DFT results

HSE06 hybrid DFT run on rhombohedral BiFeO3, substitutional Lu impurity at the Bi site (Lu_Bi), 1 in 8 finished: substitution energy = -6.0 eV
mTASK run on YbBi2O4Br (space group P4/mmm), neutral O vacancy, 32-atom cell finished: DOS within ~0.4 eV of EF = 0.316 states/eV per atom
BEEF-vdW run on Ge4Ni4Sr3 (space group No. 217), neutral Sr-site vacancy (V_Sr), 33-atom cell, from the pure elements (remark: doubtful: it includes the strain energy of another functional's geometry) finished: ΔEf = 1.7 eV
optB88-vdW run on Al4Pd2Sc3 (space group No. 174) (remark: doubtful: it includes the strain energy of another functional's geometry) finished: heat of formation = -0.8 eV atom⁻¹
PBEsol+DMFT run on Cu2FeS4Sn (space group No. 121), (100) surface, 8.1 Å film (remark: not the ground state) finished: maximum long-time d-shell magnetic moment in the paramagnetic phase = 2.988 μ_B, largest instantaneous d-electron local moment = 3.144 μ_B
r2SCAN meta-GGA run on HfMn4V (space group No. 216), neutral Hf antisite on the vanadium site (Hf_V), 24-atom cell (remark: doubtful) finished: average outward movement of the atoms coordinating the defect site = 0.012 Å, largest host-atom relaxation distance = 0.035 Å
PET-OMat-S (machine-learned potential) run on Co2Fe3Ni2 (space group No. 160) (remark: without LO-TO splitting) finished: top zone-centre optical mode = 293 1/cm
DFT (PBEsol) run on C4Nb5Ta3 (space group No. 156), substitutional W impurity at the Ta site (W_Ta) (site 1 of 3), 1 in 12 finished: DOS within ~0.4 eV of EF = 0.414 states/eV per atom
AM05 run on Sr2CaPd3Sb4 (space group P-4m2) finished: DOS within ~0.4 eV of EF = 0.430 states/eV per atom
HSE06 hybrid DFT run on PtRhY (space group No. 12) finished: DOS within ~0.4 eV of EF = 0.601 states/eV per atom
BEEF-vdW run on MnP-type AsFe, (001) surface, 5.9 Å film (remark: not the ground state) finished: DOS within ~0.2 eV of EF = 1.009 states/eV per atom, spin polarization P close to the Fermi level = -37.37 %, maximum local spin moment = 2.084 μ_B
r2SCAN meta-GGA run on Bi3InSe6 (space group Cmc21) finished: lattice parameter a = 11.57 Å, b = 14.39 Å, c lattice constant = 6.984 Å